crystal; system; functional; remark; 2D density of Hf(film)···W(electrode) close contacts [per nm²]; smallest interatomic separation between film-side Hf and electrode-side W [angstrom]; interatomic distance averaged over Hf(film)···W(electrode) contacts [angstrom]
zero-bias MIM junction of FE Hf0.5Zr0.5O2(001) (Pca2_1) with W(110) on both sides; 8 cation planes thick, ordered alloy, bcc W strained to fit the film, abrupt single-domain model, polarization counted from cubic fluorite, with 1 O removed for each outermost cation at its top interface, polarized toward the top interface, at the interface that the polarization points away from; r2SCAN+rVV10; not checked against measurements; 15.1; 2.92; 3.49